{"compound": "Ga2S2Se", "space_group": "Cc", "method": "PBEsol", "remark": "without LO-TO splitting", "highest phonon wavenumber at q = 0 (without LO–TO splitting) [cm-1]": 386}
{"compound": "Pb2MgSnSe4", "space_group": "P2/m", "system": "+2.25% uniaxial strain along [010], other dimensions held", "method": "PBEsol", "remark": "without LO-TO splitting", "highest phonon wavenumber at q = 0 (without LO–TO splitting) [cm-1]": 173}
{"compound": "Hg4BeSeTe4", "space_group": "R3m", "method": "r2SCAN", "remark": "without LO-TO splitting", "highest phonon wavenumber at q = 0 (without LO–TO splitting) [cm-1]": 456}
{"compound": "YClBr2", "space_group": "C2/m", "system": "+2.25% biaxial strain in the (001) plane, other dimensions held", "method": "LDA", "remark": "without LO-TO splitting", "highest phonon wavenumber at q = 0 (without LO–TO splitting) [cm-1]": 263}